crystal & symmetry & system & method & isotropic ¹⁴N hyperfine coupling a [MHz] & axial ¹⁴N hyperfine coupling b (A∥ = a + 2b) [MHz] & quadrupole coupling eQVzz/h of ¹⁴N [MHz] & net spin on the atom (in its Voronoi cell) [electrons] \\
\hline
hexagonal boron nitride & - & boron-boron pair (B(N)–B(N)), at the measured lattice, charge +1, spin 1/2, about Cs symmetry, nucleus: N with 3 B at 1.33 to 1.44 Å, 2.73 Å from the atom with the most spin & DD-PBE0 on HSE06 geometries & 3.11 & 5.20 & -1.11 & 0.093 \\
wurtzite AlN & P63mc & B on Al's site next to Ga on Al's site, charge +1, spin 1/2, about C1 symmetry, nucleus: N with 4 Al at 1.87 to 1.90 Å, 2.9 Å from the atom with the most spin, the lower in isotropic coupling's size of 2 such & DD-PBE0 on HSE06 geometries & 3.57 & 2.24 & 0.10 & 0.038 \\